DFT results

Within r2SCAN, the (0 0 1) surface of LaAl₁₂ (I4/mmm, #139) is found to have an E_surf of 0.95 J/m^2.
Within r2SCAN, the (0001) surface of Zr₅Sn₃S (P6₃/mcm, #193) (different surface termination) is found to have an E_surf of 1.56 J/m^2.
The (1 0 1) surface of KLi₃SiO₄ (I4/m, #87) was studied in r2SCAN (remark: may be polar), where its E_surf equals 0.76 J/m^2.
Within r2SCAN, the (1 0 0) surface of Sc₂RhGa₈ (P4/mmm, #123) is found to have an E_surf of 1.16 J/m^2.
Within r2SCAN, the (112̄0) surface of CaZn₂F₆ (P3̄1m, #162) is found to have an E_surf of 0.66 J/m^2.
The (1 0 0) surface of eulytite (Bi₄Si₃O₁₂) was studied in r2SCAN, where its E_surf equals 1.00 J/m^2.
The (1 3 1̄) surface of coesite (SiO₂) (C2/c, #15) was studied in r2SCAN, where its E_surf equals 2.09 J/m^2. As measured, SiO2 (amorphous) has a mean surface energy of 0.259 J/m² (296 K, surface in air, HF solution calorimetry).
Within r2SCAN, the (1 1 0) surface of antiperovskite La₃SnC (remark: perhaps lowered by a distortion) is found to have an E_surf of 0.83 J/m^2.
Within r2SCAN, the (112̄2) surface of MnFeAs (P6̄2m, #189) is found to have an E_surf of 1.09 J/m^2.
Within r2SCAN+rVV10, the (1 1 2) surface of BaTaO₂N (P4/mmm, #123) is found to have an E_surf of 1.53 J/m^2.
Within PBEsol, the (1 1 8) surface of BaZnBi₂ (I4/mmm, #139) is found to have an E_surf of 0.51 J/m^2.
Within r2SCAN, the (112̄3) surface of Hf₃Zr₉O₄ (R32, #155) is found to have an E_surf of 1.93 J/m^2.
Within r2SCAN, the (0 3 1) surface of Y₃Si₅ (Fdd2, #43) is found to have an E_surf of 1.06 J/m^2.
The (0 0 1) surface of LaRuGe (P4/nmm, #129) was studied in r2SCAN+rVV10, where its E_surf equals 0.59 J/m^2.
The (112̄0) surface of Sc₆CoTe₂ (P6̄2m, #189) was studied in r2SCAN, where its E_surf equals 0.93 J/m^2.
Within r2SCAN+rVV10, the (2 0 1̄) surface of Ba₂BiTaO₆ (C2/m, #12) is found to have an E_surf of 0.91 J/m^2.
Within r2SCAN, the (1 1 2̄) surface of Hg₃SeS₂ (C2, #5) is found to have an E_surf of 0.21 J/m^2.
Within r2SCAN+rVV10, the (1 0 0) surface of antiperovskite Y₃InC is found to have an E_surf of 1.40 J/m^2.
Within r2SCAN, the (011̄5) surface of Fe₆Co (R3̄m, #166) is found to have an E_surf of 2.63 J/m^2.
The (0001) surface of Pt₃S₄ (R3̄m, #166) was studied in vdW-DF-cx, where its E_surf equals 0.30 J/m^2.
Within r2SCAN, the (1 1 0) surface of Sc₃SiN (P4/mbm, #127) is found to have an E_surf of 1.32 J/m^2.
The (211) surface of Nd2ScSi2 (P4/mbm) was studied in r2SCAN, where its E_surf equals 1.26 J/m^2.
Within r2SCAN, the (0 1 1) surface of PbAs₂O₄ (P2₁/c, #14) is found to have an E_surf of 0.19 J/m^2.
Within r2SCAN, the (20-1) surface of Ga2Ti7O6 (C2/m) is found to have an E_surf of 1.21 J/m^2.